Calculated properties

[r2SCAN] Mg2Ni3Rh [R-3m, no. 166], (10-11) surface plane, terminated by half a layer of Ni over Mg: vertical relaxation of surface nickel (negative towards the centre of the slab) = -0.07 angstrom
[r²SCAN+rVV10 with HSE06 band edges] BaIn2Se4 [Fddd, no. 70], Fe on the In site, site 32h at 0.09 0.3 0.25 (remark: further charges may be stable): (1+/0) donor level above the valence band = 0.18 eV, (1+/0) donor level below the conduction band = 2.49 eV, (0/1-) acceptor level above the valence band = 1.80 eV, (0/1-) acceptor level below the conduction band = 0.87 eV
[PBE0] indium gallium zinc oxide [P2/m, no. 10], complex of Hf on the In site and F on the O site, an ordered alloy: complex binding energy (F_O^1+ + Hf_In^1+ ⇌ (F_O-Hf_In)^2+, > 0 is attractive) = -0.13 eV
[DD-RSH-CAM] magnesium scandium sulfide thiospinel, H interstitial: (1+/1-) transition level above the valence band = 2.58 eV, (1+/1-) transition level below the conduction band = 0.66 eV
[HSE06] Al2O3 [C2/m], La migration by the vacancy mechanism, θ-phase, on Al's site, paired with a vacancy of Al, charge -3 (remark: The r2SCAN search in the smaller supercell gave a path whose top lies 0.3 eV above this path's highest saddle in that same cell): ΔE_m ([0 1 0] direction) = 2.78 eV
[r²SCAN with HSE06 band edges] Ca3AlP3 [Pnma, no. 62], interstitial P (remark: further charges may be stable): N_unpaired (q = +3) = 0.00, N_unpaired (q = +2) = 1, N_unpaired (q = +1) = 0.00, N_unpaired (q = 0) = 1, N_unpaired (q = -1) = 0.00
[r2SCAN] SrPdAs [P6_3/mmc, no. 194], (10-12) surface plane, terminated by PdAs over 2 Sr: vertical relaxation of surface palladium (negative towards the centre of the slab) = -0.08 angstrom, vertical relaxation of surface arsenic (negative towards the centre of the slab) = -0.14 angstrom
[r²SCAN+rVV10] GeSiS3 [P21/c], (100) surface, ending in S over Si: γ_surf = 0.15 J/m2
[r2SCAN] post-perovskite calcium iridate, dilute solid solution of aluminum (remark: it replaces Ir; with a chemical potential of -0.12 eV for the replaced atom): impurity solution energy relative to its pure element = -5.64 eV
[r²SCAN+rVV10] BaSr2Ir [Cmcm, no. 63]: ΔH_f = -0.15 eV/atom
[HSE06] dimagnesium silicate [P-3m1, no. 164], Cl on the O site, site 6i at 0.19 0.81 0.22: (1+/1-) transition level above the valence band = 5.11 eV, (1+/1-) transition level below the conduction band = 1.56 eV
[HSE06] aluminium nitride, complex of the H interstitial and Mg on the Al site: (1+/0) donor level above the valence band = 0.12 eV, (1+/0) donor level below the conduction band = 5.48 eV, (0/2-) transition level above the valence band = 4.01 eV, (0/2-) transition level below the conduction band = 1.59 eV
[r²SCAN with HSE06 band edges] GeTa2O6 [Cc, no. 9], Ta monovacancy, site 4a at 0.16 0.25 0.37: N_unpaired (q = +1) = 0.00, N_unpaired (q = 0) = 1, N_unpaired (q = -1) = 0.00, N_unpaired (q = -3) = 0.00, N_unpaired (q = -5) = 0.00
[r²SCAN+rVV10 with HSE06 band edges] Bi2OS2 [P4/nmm, no. 129], F on the O site, in the growth that favours it most: defect formation energy at mid-gap = -0.36 eV
[r2SCAN] BaAl4O7 [Pmn2_1, no. 31], (100) surface plane, terminated by BaO over Al, from the bulk band edges: ionization energy = 5.86 eV
[r²SCAN+rVV10 with HSE06 band edges] ordered W0.5Mo0.5Se2 [Cmm2, no. 35], W monovacancy: (0/1-) acceptor level above the valence band = 0.53 eV, (0/1-) acceptor level below the conduction band = 0.97 eV, (1-/2-) double acceptor level above the valence band = 0.92 eV, (1-/2-) double acceptor level below the conduction band = 0.58 eV, (2-/3-) triple acceptor level above the valence band = 1.25 eV, (2-/3-) triple acceptor level below the conduction band = 0.25 eV
[r2SCAN] VAu5 [Cmmm, no. 65], (110) surface plane, terminated by Au over V: workfunction = 4.67 eV
[r2SCAN] CoIn3 [P4_2/mnm, no. 136], (100) surface plane, terminated by half a layer of In over CoIn2: direction-averaged surface stress (tensile positive) = 2.0 N/m
[r2SCAN] SrPd [Cmcm, no. 63], neutral Pd monovacancy, Pd-rich: energy of formation = 1.09 eV
[r2SCAN] Co2Ni [Cmcm, no. 63], (110) surface plane, terminated by half a layer of Co over CoNi: direction-averaged surface stress (tensile positive) = 1.3 N/m
[r2SCAN] Ba2IrO5 [Pnma]: net magnetization = 0.00 μB per atom
[r²SCAN+U] CoB4O7 [Cmcm], (001) surface, ending in half a plane of O over half a plane of B, half a plane of O and CoB2O3: local moment on the cobalt atoms nearest the surface = 2.56 Bohr magnetons
[HSE06] ordered Hg0.25Cd0.75Te [P-43m, no. 215], La on the Hg site: (1+/0) donor level above the valence band = 1.12 eV, (1+/0) donor level below the conduction band = 0.00 eV
[r²SCAN+rVV10 with HSE06 band edges] AgScP2Se6 [P-31c, no. 163], N on the Se site: N_unpaired (q = 0) = 1, N_unpaired (q = -1) = 0.00
[r2SCAN] BaZrN2 [P4/nmm, no. 129]: ΔH_f = -1.53 eV/atom
[r²SCAN with HSE06 band edges] TlCd(NO2)3 [R3, no. 146], O monovacancy, site 9b at 0.11 0.38 0.43, in equilibrium with the phases into which the crystal would decompose: formation energy at the VBM for charge state +2 = 0.16 eV, formation energy at the VBM for charge state +1 = 0.27 eV, formation energy at the VBM for charge state 0 = 1.96 eV, formation energy at the VBM for charge state -1 = 5.17 eV, formation energy at the VBM for charge state -2 = 9.11 eV
[r2SCAN] Al2AsP [P-4m2], neutral Al vacancy, Al-rich: energy of formation = 4.96 eV
[HSE06] calcium difluoride [Fm-3m, no. 225], complex of Y on the Ca site and Na on the Ca site (remark: the host may rearrange around Na_Ca–Y_Ca(-2)): (0/2-) transition level above the valence band = 9.24 eV, (0/2-) transition level below the conduction band = 0.22 eV
[r²SCAN+rVV10] AsSe2 [C2/m, no. 12], (001) surface plane, terminated by Se over Se and As, from the bulk band edges: EA = 4.44 eV
[r²SCAN with HSE06 band edges] YCuTeS [P21/c], F on S's site: (1+/0) donor level above the valence band = 1.12 eV, (1+/0) donor level below the conduction band = 0.01 eV
[r2SCAN] TmMoO4F [C2/m, no. 12]: ΔH_f = -3.08 eV/atom
[r2SCAN] LaBiO4 [C2/c, no. 15], (010) surface plane, terminated by 2 O over La, from the bulk band edges: EA = 5.94 eV